{"formula": "3C-SiC", "sg": "F-43m", "case": "Sn_C defect, neutral", "xc": "HSE06 (partly with r2SCAN force constants) + T-matrix", "remark": "not checked against measurements", "lowest-lying phonon scattering resonance frequency, phase-shift derived, sharp or broad [THz]": 4.0}